Calculated properties

an isolated pair of neutral Zr and Au atoms (lowest electronic state found, relative to the separate atoms) was studied in scalar-relativistic MP2 (remark: not checked against measurements), where its interaction energy (2.2 Å apart) equals -2.142 eV.